When cleavage on the (111) plane of InAs in F-43m (cut between atomic planes 2.65 Å apart, with In outermost on one side and As on the other) is calculated with r2SCAN+rVV10 on r2SCAN geometries (remark: not checked against measurements), the peak cohesive stress in unrelaxed cleavage, approximated by the stress at r2SCAN's peak-stress opening is 13.7 GPa.